r²SCAN on r²SCAN+rVV10 geometries run on non-crystalline GeS₂, reaction S-S + CH3OH → S-OCH3 + H-S of one molecule with one S-S bond, at one 2.06 Å bond picked for a low product, with the attacked S bonded to 1 S and 1 Ge, and the leaving S to 1 S and 1 Ge at an angle of 95° to the bond (remark: the same calculation in r2SCAN+rVV10 missed its lab check on reaction energies; a learned potential made the glass) finished: net reaction energy E_rxn (reference: molecule in vacuum and empty glass matrix, negative values favorable) = 0.83 eV
rev-vdW-DF2 run on dissociation of adsorbed Ir(cyclo[CH₂CHCHCHCHCH]) into Ir* and cyclo[CH₂CHCHCHCHCH]* on Ir(100) (remark: this method puts whole depositions too far uphill) finished: reaction energy with each species adsorbed separately = -0.63 eV
RPBE//rev-vdW-DF2 run on the reaction CH3N(CH3)CH2CH2NCH3* → CH3N(CH3)CH2CH2NCH2* + H* on Al-terminated Ni2Al3(10-11) (remark: not checked against measurements) finished: reaction energy with each species adsorbed separately = -0.09 eV
RPBE//rev-vdW-DF2 run on release of N,N'-dimethylacetamidinate from adsorbed Al(Me-amd)(C₂H₅) as Me-amd*, leaving Al(C₂H₅)*, on Al/Ru-terminated RuAl(110), Me-amd: N,N'-dimethylacetamidinate (remark: this method puts whole depositions too far uphill) finished: reaction energy with each species adsorbed separately = -0.21 eV